First-principles data

Formula  Space group  Case  Method  Remark  Result
am-InGaZnO4  -  O atom (bonded to 2 In and 2 Ga at 1.93 to 2.44 Å), quenched sample no. 6, free of defects  r²SCAN  such values missed their lab check; a learned potential made the glass  quadrupole coupling C_Q of ¹⁷O 3.68 MHz; field-gradient asymmetry η 0.42
gaseous MoCl2⁺  -  quartet, cation of: molybdenum dichloride  ωB97X-D3(BJ)  -  harmonic wavenumber (mode 1 of 3 in ascending order) 88 cm-1; harmonic wavenumber (mode 2 of 3 in ascending order) 467 cm-1; harmonic wavenumber (mode 3 of 3 in ascending order) 515 cm-1
amorphous Si3N4 with surface densities of 4.3 NH2 and 4.3 NH per nm²  -  MoCl5 adsorbed on a full inhibitor layer of pivalic acid (bound by tBuCOOH + NH2* → C5H9O2* + NH3; 3.4 per nm²), A = 1.16 nm², P = 10 Pa  transition-state theory on HSE06-D3(BJ)//r2SCAN+rVV10  not checked against measurements; its electronic state is in doubt; one patch of a glass that a learned potential made; the slab has a lower form; with estimated vibrations  log10 of the equilibrium fractional coverage by the intact molecule, ignoring reactions (400 °C) -10.0
α-aluminum(III) oxide  -  substitutional palladium impurity at the aluminum site, charge state +1  r²SCAN  such values missed their lab check  initial-state O 1s binding-energy shift from the perfect crystal (mean over 3 atoms 2.0 Å from the defect's centre, the lower in value of 2 sorts there) 1.25 eV; initial-state O 1s binding-energy shift from the perfect crystal (mean over 3 atoms 2.0 Å from the defect's centre, the higher in value of 2 sorts there) 1.59 eV; initial-state O 1s binding-energy shift from the perfect crystal (mean over 3 atoms 3.2 Å from the defect's centre) 0.40 eV
Si3N4 capped with SiO2  -  Si atom (bonded to 1 O at 1.61 Å and 3 N at 1.69 to 1.72 Å; at the interface) in a stack  HSE06 ΔSCF  atoms' shifts narrowly missed their lab check; one small model of the interface; the frozen core made Si's shifts 12% too large in test molecules  core-level Si 2p binding-energy shift (relative to the mean line inside the amorphous Si3N4) 0.10 eV
(111) facet of CaF2  -  reaction Ca* + 2 F* + Hhfac(g) → Ca vacancy + CaF(hfac)(g) + HF(g) at a top Ca atom (originally bonded to 7 F), 1.52 nm² surface cell  rev-vdW-DF2//r2SCAN+rVV10  r2SCAN+rVV10 missed its lab check on which materials etch  overall reaction energy per atom removed 5.18 eV
6-atom Ru cluster on the unpassivated (001) surface of β-Mo2N-type tetragonal W2N  -  most favorable lying-down configuration  PBEsol  the surface is metastable, as it has a lower form; the flat form isn't level  shortest Ru-Ru distance within the cluster 2.43 Å; shortest distance to a surface N atom 1.93 Å; net Bader charge on the cluster -2.09 e; net Hirshfeld spin moment on the cluster 0.0 μB; adhesion energy against the free cluster frozen in this shape (positive if bound) 25.19 eV
P42/nmc tetragonal HfO2, La on 6.25% of cation sites, compensating O vacancies on 1.56% of O sites  -  polar-phase (111) in-plane lattice, ε_∥ = 0%, this phase in its lowest-energy epitaxial orientation, single quasirandom Hf30La2O63 supercell  r2SCAN+rVV10  not checked against measurements; the tetragonal cell is distorted, and is tetragonal only on average  shortest edge of the pseudocubic cell 5.112 Å; middle edge of the pseudocubic cell 5.116 Å; longest edge of the pseudocubic cell 5.166 Å
CoCp(CO)2 adsorbed on TiN(111), with a full layer of NH in the places of the next N  -  not dissociated, surface concentration 1.08E14 cm-2  r2SCAN+rVV10  an idealized termination  shortest nonbonded distance from adsorbate O to surface H 2.36 Å; largest change in Co-C bond length on adsorption 0.051 Å; largest change in C-C bond length on adsorption 0.025 Å
gaseous MoH(CO)5  -  name: pentacarbonylhydridomolybdenum  ωB97M-V//ωB97X-D3(BJ)  -  ground-state spin multiplicity 2
pristine monoclinic HfO2(-111)  -  surface O atom (bonded to 2 Hf, and to C of the adsorbate; level with the adsorbate-free surface's top heavy atom) beside intact adsorbed HCOOH, adsorbate coverage of 0.76 per nm²  PBEsol ΔSCF on r2SCAN+rVV10 geometries  its lab check passed, but had no case like this; at best metastable, as a reacted form is lower  core-level O 1s binding energy (from the vacuum level of the adsorbate-free surface, calibrated to one measured line) 536.80 eV; core-level O 1s binding-energy shift (relative to the substrate's own line) 1.15 eV
the aqueous cleavage of the Si-C bond of SiF3-CH(SiH3)2 (a cluster model of SiC or SiCO) by OH⁻  -  3 further explicit waters, etchant at 1 mol/L, associative path  PBE0-D3(BJ)/SMD//B3LYP-D4  this method missed its lab check; in ωB97M-V/SMD it lies below a neighboring minimum, so is no barrier from that side  Gibbs energy of the third transition state relative to the separated reactants (4 H transfers, 25 °C) 38.5 kJ/mol
indium zinc oxide (amorphous, 1 In per 1 Zn)  -  O atom (bonded to 1 In and 3 Zn; 3.73 Å from the defect) at interstitial H (charge -1; as H on metal; nearest metals Zn at 1.8 Å, In at 1.9 Å, Zn at 2.0 Å, Zn at 3.0 Å and In at 3.1 Å)  LAK on r2SCAN geometries  such values missed their lab check; a learned potential made the glass; it may ionize in a larger cell; usually not the lowest form at this charge; the sign means little, as η is near 1  quadrupole coupling C_Q of ¹⁷O -2.12 MHz
zinc-blende SiC (3C, F-43m) with 6.25% Sn substitution on the C sublattice (3.0×10²¹ dopants/cm³)  -  periodic dopants in charge state q = 0, undoped lattice parameters from r2SCAN, w/o SOC  LAK on r2SCAN geometries  not checked against measurements; the valence band edge is ill-defined  calculated mean energy of the Sn p level in the gap (above the valence band edge) 0.75 eV; calculated bottom of the Sn p level in the gap (above the valence band edge) 0.30 eV; calculated top of the Sn p level in the gap (above the valence band edge) 1.19 eV; filling of the Sn p level in the gap 100 %; share on Sn of the Sn p level in the gap 35 %
gas-phase ion-pair formation e⁻ + MoO2(OMe)2 → MoO2(OMe)⁻ + OCH3⁺ (rearranged) + e⁻  -  -  CCSD(T)//ωB97X-D3(BJ)  not checked against measurements; some of this molecule's thresholds have a large triples correction  thermochemical threshold energy at 0 K 9.48 eV
am-In2O3  -  In atom (bonded to 5 O at 2.07 to 2.19 Å), quenched sample no. 2, free of defects  LAK on r2SCAN geometries  such values missed their lab check, which had only other elements; a learned potential made the glass  quadrupole coupling C_Q of ¹¹⁵In 174 MHz
amorphous In-Ga-Zn oxide (In:Ga:Zn = 3:1:2)  -  In atom (bonded to 5 O; to 6 O without the defect; 2.54 Å from the defect) at an O vacancy holding one H (charge +1; as H on metal; the missing O was bonded to 4 In; nearest metals In at 2.1 Å, In at 2.3 Å, In at 2.3 Å, In at 2.5 Å and Ga at 3.5 Å)  HSE06 on r2SCAN geometries  such values missed their lab check, which had only other elements; a learned potential made the glass  quadrupole coupling C_Q of ¹¹⁵In 243 MHz
Ge (germanium)  Fd-3m, no. 227  N_Ge at the (111) extrinsic stacking fault, defect charge +1, its bulk site taken as zero  PBEsol on rescaled r2SCAN geometries (VASP)  not checked against measurements  site energy (1.2 Å from the fault's middle, in cubic stacking) -0.002 eV; site energy (2.0 Å from the fault's middle, in hexagonal stacking) -0.030 eV; site energy (5.3 Å from the fault's middle, in cubic stacking) -0.025 eV
Au adsorbed on free-standing single-layer GaSe  -  -  rev-vdW-DF2  such values missed their lab check  transition level above valence band (+1/0) 0.65 eV; transition level below conduction band (+1/0) 1.21 eV; transition level relative to the vacuum level (+1/0) -5.37 eV; transition level above valence band (0/-1) 1.69 eV; transition level below conduction band (0/-1) 0.17 eV; transition level relative to the vacuum level (0/-1) -4.33 eV
short-circuited Ru(0001)/Pca2_1-Hf0.5Zr0.5O2(111)/Ru(0001) heterostructure  -  6 cation planes thick, ordered alloy, hcp Ru strained to fit the film, abrupt single-domain model, polarization counted from cubic fluorite, with 1/2 O removed and 1/2 N added for each outermost cation at its top interface, polarized away from the top interface  r2SCAN+rVV10  not checked against measurements  out-of-plane polarization in the film's middle as a share of the bulk's 112 %
polar orthorhombic zirconium(IV) oxide  -  silver in an interstitial position  r²SCAN  -  Bader charge of the Ag atom (defect charge +3) 1.06 e; Bader charge of the Ag atom (defect charge +2) 0.81 e; Bader charge of the Ag atom (defect charge +1) 0.54 e; Bader charge of the Ag atom (defect charge -1) -0.10 e
Ru (0001), bare  -  reaction Ru(dmpd)2 → C14H21Ru* + H* (by C-H scission; Ru(dmpd)2 = bis(2,4-dimethylpentadienyl)ruthenium) at a full inhibitor layer of bis(dimethylamino)dimethylsilane (bound by SiMe2(NMe2)2 → SiC6H17N2* + ½ H2; 1.9 per nm²), less one molecule per cell,, A = 1.57 nm², P = 10 Pa  transition-state theory on r2SCAN+rVV10  not checked against measurements; a higher saddle may lie on the way; a spectator ligand has slipped on or left its metal; an unconfirmed saddle; the inhibitors move aside, over an unknown barrier; with estimated vibrations  log10 of the reverse rate constant in s⁻¹ (250 °C) 8.8; log10 of the reaction probability per collision (250 °C) 0.0
Ir (iridium)  Fm-3m, no. 225  free-standing (110) slab, 0.41 nm thick,, 3 atomic layers thick, [001] transport direction, T = 300 K  PBEsol on rescaled r2SCAN geometries  not checked against measurements  ballistic conductance per width (Fermi level shifted by -0.2 eV) 5.71 G₀/nm; ballistic conductance per width (Fermi level shifted by -0.1 eV) 5.47 G₀/nm; ballistic conductance per width (Fermi level shifted by +0.1 eV) 11.4 G₀/nm; ballistic conductance per width (Fermi level shifted by +0.2 eV) 10.7 G₀/nm
the gas-phase reaction Zr(NEt2)4 + H2S → Zr(NEt2)3(SH) + HNEt2  -  -  transition-state theory on r2SCAN-D4//PBE0-D3(BJ)  not checked against measurements; the barrier from the reactants' complex may be much higher  log10 of the rate per molecule in s⁻¹ under 100 Pa of the co-reactant (200 °C) 2.1; log10 of the rate per molecule in s⁻¹ under 100 Pa of the co-reactant (300 °C) 1.9; log10 of the rate per molecule in s⁻¹ under 100 Pa of the co-reactant (400 °C) 1.9
gaseous BH2Ph  -  name: phenylborane  ωB97M-V without VV10//ωB97X-D3(BJ)  -  dipole moment 1.58 D
amorphous Ta2O5 with 4.7 OH/nm²  -  reaction O-H* + Ru(EtCp)2 → O-Ru(EtCp)* + EtCpH (Ru(EtCp)2 = bis(ethylcyclopentadienyl)ruthenium) at a full inhibitor layer of bis(dimethylamino)dimethylsilane (bound by SiMe2(NMe2)2 + H* → SiC4H12N* + C2H7N; 3.1 per nm²), A = 1.27 nm², P = 10 Pa  transition-state theory on ωB97M-V//r2SCAN+rVV10  not checked against measurements; from a constrained structure, not a true saddle; one patch of a glass that a learned potential made; the final products' energy is unknown; the slab has a lower form; with estimated vibrations  log10 of the net rate per site in s⁻¹, ignoring competing reactions (150 °C) -70.9; log10 of the net rate per site in s⁻¹, ignoring competing reactions (250 °C) -57.8; log10 of the net rate per site in s⁻¹, ignoring competing reactions (350 °C) -48.9
a 4-atom Cu cluster on bare WC(0001), ending in W  -  lowest form found, unreacted with the surface  PBEsol  the same calculation in r2SCAN+rVV10 missed its lab check  binding energy per atom against isolated adatoms (positive if bound) 0.22 eV; energy to detach one atom as an isolated adatom 0.34 eV; energy per atom relative to the bulk metal 0.11 eV; binding energy per atom against free atoms (positive if bound) 3.97 eV; energy to split into adsorbed clusters of 2 and 2 atoms 0.69 eV
anatase TiO2 co-doped with 3 Ga and 3 Ta on Ti sites per 8 formula units  -  one SQS realization, zero-stress geometry, s.g. P1  PBEsol  not checked against measurements  lowest zone-center optical phonon (24-atom cell, no LO-TO splitting) 47 cm-1; highest zone-center optical phonon (24-atom cell, no LO-TO splitting) 928 cm-1
Nb (columbium)  Im-3m, no. 229  sulfur in an interstitial position  PBEsol + defect scattering theory  -  residual resistivity in the dilute limit 7.31 μΩ cm per at.%
the reaction CCHCHC(C)CHC* → CCHCHCCHC* + C* on Rh(111)  -  -  RPBE//rev-vdW-DF2  the saddle has no imaginary mode on a rigid slab; the barrier may be too low, as DFT didn't follow the whole path  activation barrier from the adsorbed reactant 1.22 eV
gas-phase dissociative ionization e⁻ + pyridine → C5H4N (SMILES [c]1ccncc1) + H⁺ + 2 e⁻  -  -  CCSD(T)//ωB97X-D3(BJ)  -  thermochemical threshold energy at 0 K 18.37 eV
an isolated pair of neutral Na and Ca atoms  -  lowest electronic state found, positive if the Ca end is positive  scalar-relativistic r2SCAN  -  dipole moment (0.125 Å apart) -1.85 D; dipole moment (0.15 Å apart) -2.40 D; dipole moment (0.2 Å apart) -3.23 D; dipole moment (0.25 Å apart) 2.73 D; dipole moment (0.3 Å apart) 1.25 D; dipole moment (0.35 Å apart) 0.32 D